Calculated properties

Q: What does HSE give for the (100) tetragonal Ni₂ZrGe₂ surface (space group I4/mmm) (t_film = 3.8 Å) (remark: doubtful: it includes the strain energy of another functional's geometry)?
A: The surface energy γ is 1.78 J/m^2.

Q: What does HISS give for neutral interstitial H in monoclinic MgGeP₂O₈ (space group C2/m) (48 atoms per supercell)?
A: The calculated HOMO-LUMO gap is 0.000 eV.

Q: What does HSE give for orthorhombic ordered Al₀.₅In₁.₅O₃ (space group Imm2)?
A: The volume is 12.7 A^3/atom.

Task: estimate the TM result for rhombohedral TiMoC (space group R3m).
Answer: electronic density of states near the Fermi level (within about 0.4 eV) 0.729 states/eV per atom

Q: What does HSE give for a neutral O vacancy (next to 1 Co and 2 Mn) in a sheet of Mn₂CoO₆ (27 atoms per supercell) (remark: not the ground state; doubtful: the cell's symmetry or starting geometry may have kept it from a lower structure)?
A: The calculated largest gap near EF is 2.054 eV and the calculated HOMO-LUMO gap is 2.054 eV.

Task: estimate the r2SCAN+rVV10 result for the (001) cubic NaMoF₆ surface (space group Fm-3m) (t_film = 4.2 Å).
Answer: conduction band minimum below the vacuum level 5.21 eV

Q: What does MACE-MPA-0 (machine-learned potential) give for orthorhombic La₃RhO₇ (space group Cmcm)?
A: The Debye temperature (elastic) is 368.7 K.

Task: estimate the GGA-PBEsol result for the (100) surface of IrAl3 (space group Pnma) (10.6 Å film).
Answer: work function 4.94 eV

Task: estimate the HSE result for the (100) tetragonal SrCuGa₂Al surface (space group I-4m2) (t_film = 4.2 Å).
Answer: work function 3.23 eV

Q: What does r²SCAN give for tetragonal MgAgCu₂ (space group I4/mmm)?
A: The unit cell dimension a is 3.867 Å, the lattice constant c is 7.733 Å, the ρ_calc is 7.445 g/cm3, the mean nearest-neighbour (NN) spacing is 2.734 Å and the closest atom–atom distance is 2.734 Å.

Task: estimate the vdW-DF3-opt2 result for the (101) surface of Ba2La4As3N2 (space group I4/mmm) (9.5 Å film) (remark: doubtful: it includes the strain energy of another functional's geometry).
Answer: surface energy γ 0.79 J/m^2

Q: What does r²SCAN give for Br substituting for O (site 3 of 4) in tetragonal Ba₂LaCu₃O₇ (space group P4mm) (1/28 substitution) (remark: doubtful)?
A: The ΔE_sub is 2.90 eV.

Q: What does r²SCAN give for the (11-20) rhombohedral La₂CoCuO₆ surface (space group R-3) (t_film = 5.5 Å)?
A: The electronic density of states near the Fermi level (within about 0.2 eV) is 0.163 states/eV per atom, the spin polarization near the Fermi level is -47.61 % and the maximum local spin moment is 2.043 μ_B.

Task: estimate the r2SCAN+D4+SOC result for the (10-11) rhombohedral Li₂CaAg₂P₂ surface (space group R-3m) (t_film = 7.3 Å).
Answer: surface energy γ 1.06 J/m^2

Task: estimate the HSE result for BaSrNiMoO6 (space group F-43m).
Answer: maximum local spin moment 1.725 μ_B

Q: What does r2SCAN+D3(BJ) give for monoclinic HfNbS₂Te₂ (space group P2/m)?
A: The volume is 24.6 A^3/atom.

Task: estimate the SCAN+rVV10 result for monoclinic BeZnTe₂ (space group Cm).
Answer: electron band mass 0.39 mₑ

Task: estimate the GGA-PBEsol result for Mn substituting for Ta in rhombohedral Ta₂V₃Ni (space group R-3m) (1/8 substitution).
Answer: ΔE_sub 1.02 eV

Q: What does r²SCAN give for a neutral Ag vacancy (next to 11 Ag and 1 Cr) in CrAg8 (space group I4/mmm) (27-atom cell, Cr-rich)?
A: The formation energy E_f is 0.90 eV.

Q: What does MS1 give for the (11-20) hexagonal MnRhAs surface (space group P6₃mc) (t_film = 8.1 Å) (remark: doubtful: it includes the strain energy of another functional's geometry)?
A: The surface energy γ is 1.26 J/m^2.

Q: What does HSE give for La substituting for Y in rhombohedral Y₃BiO₆ (space group R-3) (1/12 substitution)?
A: The unit cell dimension a is 9.708 Å, the lattice constant c is 11.50 Å, the mean dopant-site bond length (CN = 6) is 2.419 Å and the change in cell volume per atom is 1.133 %.

Q: What does GGA-PBEsol give for a neutral S vacancy (site 1 of 4) in a sheet of Hf₃PtS₈ (36 atoms per supercell)?
A: The conduction band minimum below the vacuum level is 5.56 eV.

Q: What does HSE give for a slab cut parallel to the (100) plane of SrMgAg (around 9 Å in thickness, indices relative to the ordered structure's axes, outermost Ag exchanged for Hg) (remark: doubtful)?
A: The electronic density of states near the Fermi level (within about 0.2 eV) is 0.694 states/eV per atom.

Task: estimate the HSE result for Nb substituting for Co in B20 CoSi (1/16 substitution).
Answer: calculated HOMO-LUMO gap 0.000 eV